Simulation summary

BeCuCs₂F₆ (space group P2₁/m) by r²SCAN → formation enthalpy -2.81 eV per atom
VTiCoS₄ (space group Cm) by r²SCAN → ρ 4.14 g/cm³, decomposition energy (negative if stable) 8 meV atom⁻¹, atomisation energy per atom 4.89 eV per atom
MnCuNaS₂ (space group P2₁/m) by r²SCAN → average volume per atom 18.2 Å³ per atom
cubic fluoroperovskite BeRbF₃ by r²SCAN → average volume per atom 11.0 Å³ per atom
Pr3Ni3Bi4 (space group I-43d) by r²SCAN (remark: 4f moments left out) → net spin moment 0.00 Bohr magnetons per atom
stangersite (SnGeS3) (space group P21/c) by GGA-PBE → net spin moment 0.00 Bohr magnetons per atom
Ni₃Mn (space group P6₃/mmc) by r²SCAN → formation enthalpy -0.18 eV per atom
2H-CdI₂ by HSE06+D3 → formation enthalpy -0.68 eV per atom [expt.: formation enthalpy = -48 kcal/mol (CdI2 type, 298 K)]